First-principles data

Formula, Space group, Functional, Remark, Top optical phonon [cm⁻¹]
Au1 Ba1 Ge1, #187, PET-OMat-S (machine-learned potential), without LO-TO splitting, 166